With RPA+rSE@PBEsol//r2SCAN+rVV10, we obtain for acetic acid adsorbed on bare monoclinic HfO2(-111) (coverage 0.76 per nm², intact) (remark: not checked against measurements; at best metastable, as a reacted form is lower in r2SCAN+rVV10) an adsorption energy E_ads (negative = exothermic) of -1.69 eV. Calculations on SiClI3 adsorbed on Si-terminated Mo3Si(110) with r2SCAN+rVV10//rev-vdW-DF2 (remark: the same calculation in rev-vdW-DF2 missed its lab check; some starts fell apart, so it may be short-lived) yield an E_ads (negative if bound) of -2.34 eV and an E_f (vs. HCl(g), SiH4(g), HI(g), H2(g)) of -5.20 eV. Calculations on HCl on the fully Si–CH3 terminated Si(111) surface (coverage 0.87 per nm², intact) with ωB97M-V//r2SCAN+rVV10 (remark: not checked against measurements) yield an adsorption energy E_ads (negative = exothermic) of -0.13 eV. Calculations on adsorbed N2H4 on Ru(0001) with preadsorbed O at 9.8 atoms/nm² (1.02 nm² cell) with r2SCAN+rVV10//rev-vdW-DF2 (remark: the same calculation in rev-vdW-DF2 missed its lab check on clean surfaces) yield an E_ads (negative if bound) of -2.27 eV and a change in E_ads with respect to the pristine surface (positive = less strongly bound) of -0.36 eV. Calculations on CH3 adsorbed on Al-terminated RuAl(100) precovered with 7.4 CH3 per nm² (1.07 nm² cell) with rev-vdW-DF2 (remark: this method missed its lab check on clean surfaces; the layer rearranges into a higher form than its reference, and a lower one may exist) yield an E_ads (negative if bound) of -1.50 eV and a change in E_ads with respect to the pristine surface (positive = less strongly bound) of 0.85 eV. Calculations on CF adsorbed on TiN(111), with a full layer of NH in the places of the next N (coverage 1.08 per nm², intact) with vdW-DF2 (remark: not checked against measurements; an idealized termination; at best metastable, as a reacted form is lower in r2SCAN+rVV10; a bond of the surface opens) yield an adsorption energy E_ads (negative = exothermic) of -2.41 eV. With optB88-vdW//rev-vdW-DF2, we obtain for C6H6 on Si-precovered (18.4 nm⁻²), Si-terminated C54-TiSi2(111) (1.36 nm² cell) (remark: the same calculation in rev-vdW-DF2 missed its lab check on clean surfaces; the surface itself rearranges; the layer rearranges into a lower form than its reference; an adsorbed state may be short-lived; the layer is metastable) an E_ads (negative if bound) of -0.74 eV. With HSE06-D3//r2SCAN+rVV10, we obtain for SiMe3(NEt2) adsorbed on hydroxylated anatase TiO2(001), with 4.7 terminal OH per nm² (coverage 0.78 per nm², intact) (remark: not checked against measurements; the real surface's reconstruction is left out; at best metastable, as a reacted form is lower in r2SCAN+rVV10) an adsorption energy E_ads (negative = exothermic) of -0.91 eV.